At the HSE06 ΔSCF level, a Si atom (bonded to 4 Si at 2.31 to 2.34 Å; 4.4 Å from the defect's centre; 7.7 Å into the Si from the interface) at interstitial H (charge -1; 9.0 Å into the Si from the interface) in a stack of SiO<sub>2</sub>/Si(001) under 1.5% biaxial compressive strain (remark: atoms' shifts narrowly missed their lab check; one small model of the interface; the frozen core made Si's shifts 12% too large in test molecules) shows a defect-induced shift in the Si 2p binding energy of the same atom of -0.32 eV.